Calculated properties

Compound & Symmetry & Theory & Remark & Result \\
\hline
CN-terminated Si-face 3C-SiC(111) under −3% strain & - & LDA & - & grafting energy 0.285 eV per site; surface ionization potential 10.6 eV; electron affinity (EA) 9.52 eV \\
As2Ge2S & Cc & r2SCAN+rVV10 & - & crystal density 4.65 g/cc; ΔE vs. competing phases 54 meV atom⁻¹; cohesive energy 3.58 eV/atom \\
Cu3Ni2Zn & P4mm & r2SCAN meta-GGA & the magnetic order is undecided & maximum local magnetic moment 0.54 Bohr magnetons; μ_0M_s 0.00 T; absolute value of the spin polarization at EF 0.0 %; ferromagnetic stabilization energy relative to the lowest competing magnetic order -2 meV per magnetic atom \\
Ca impurity in 250-nm-thick Ga21In15N36 with a doping concentration of 3 × 10¹⁶ cm⁻³ & - & SRH generation in a device model with HSE06 levels and capture coefficients & - & dark current density (log10) -25.5 A/cm² \\